DFT results

A (101) film of TiSb2 (about 11 Å thick, with Pb for the outermost Sb) was studied in PBE, where its work function φ equals 3.68 eV.